## Hf3NbO8 in Pmm2, neutral hafnium vacancy (site 1 of 2), 24-atom cell, from the pure elements
SevenNet-l3i5 (machine-learned potential) results
E_f: 9.7 eV

## Al3InN4 in P-43m, neutral Al-on-In antisite, 32-atom cell, from the pure elements
LDA results
remark: doubtful: it includes the strain energy of another functional's geometry
E_f: -3.1 eV

## Mo2S3Se in P3m1, neutral sulfur vacancy (site 2 of 3), 24-atom cell, from the pure elements
SevenNet-l3i5+D3(BJ) (machine-learned potential) results
E_f: 3.1 eV

## WSiC2 in P3m1, neutral silicon on the tungsten site (site 2 of 2), under -0.5% of biaxial strain in the (0001) plane (on the ordered crystal's own axes), 32-atom cell, from the pure elements
GGA-PBEsol results
E_f: -0.5 eV

## Ga2NAs in P3m1, neutral arsenic vacancy, 36-atom cell, from the pure elements
SevenNet-l3i5 (machine-learned potential) results
E_f: 0.3 eV

## InGa5N6 in P3m1, neutral nitrogen vacancy (site 2 of 6), 36-atom cell, from the pure elements
GGA-PBEsol results
remark: doubtful: it includes the strain energy of another functional's geometry
E_f: 3.5 eV

## lautite (CuAsS), neutral arsenic vacancy, 24-atom cell, from the pure elements
revTPSS results
remark: doubtful: it includes the strain energy of another functional's geometry
E_f: 1.1 eV

## TaSi3C2Ge2 in Pm, neutral copper interstitial, 32-atom cell, from the pure elements
GGA-PBE results
E_f: 0.1 eV

## CrSiTe3 in R-3, neutral carbon interstitial, 30-atom cell, from the pure elements
PET-OMat-S (machine-learned potential) results
remark: doubtful: it includes the strain energy of another functional's geometry
E_f: 2.8 eV

## SnSiGe2 in P3m1, neutral lithium interstitial, 36-atom cell, from the pure elements
LDA results
remark: doubtful: it includes the strain energy of another functional's geometry
E_f: -0.3 eV

## NiTeSe in P3m1, neutral selenium vacancy, 27-atom cell, from the pure elements
PET-OMat-S (machine-learned potential) results
remark: doubtful: it includes the strain energy of another functional's geometry
E_f: 0.9 eV

## B2CS in R3m, neutral sulfur on the carbon site, 28-atom cell, from the pure elements
SevenNet-0 (machine-learned potential) results
E_f: -0.4 eV